Computed values

With DFT-PBE, we obtain for Al₂Cu₅B₃S₁₀ (space group C222, no. 21) a volume per atom of 16.0 Å³/atom.